According to GGA-PBEsol, dicesium selenide (Fdd2) has a cell volume per atom of 45.7 Å^3/atom.